With r2SCAN + T-matrix and Boltzmann transport, we obtain for F in an interstitial position in GaInZnO4 in R3m, no. 160 (ordered host, 1×10²⁰ defects per cm³ in charge state -1, excluding free-carrier scattering) (remark: this method missed its lab check on dopants that give free carriers; the defect's scattering is probably a little low; the real, disordered material conducts heat much less well) a mean phonon-defect scattering rate from the force-constant change alone (1.5 THz) of 2.4 ns⁻¹ and a mean phonon-defect scattering rate from the force-constant change alone (2 THz) of 9.5 ns⁻¹. Calculations on a substitutional C impurity at the N site in AlN (q = +5, C relaxed off-site to a vacancy–interstitial-like geometry, no electron–phonon scattering, defect density 1e20 cm⁻³) with r2SCAN + T-matrix and Boltzmann transport (remark: this method missed its lab check on dopants that give free carriers; the defect's scattering is probably a little low) yield a mean phonon-defect scattering rate from the force-constant change alone (2 THz) of 2.8 ns⁻¹, a mean phonon-defect scattering rate from the force-constant change alone (3 THz) of 17 ns⁻¹, a mean phonon-defect scattering rate from the force-constant change alone (4 THz) of 75 ns⁻¹, a mean phonon-defect scattering rate from the force-constant change alone (6 THz) of 400 ns⁻¹, a mean phonon-defect scattering rate from the force-constant change alone (8 THz) of 300 ns⁻¹ and a mean phonon-defect scattering rate from the force-constant change alone (12 THz) of 270 ns⁻¹.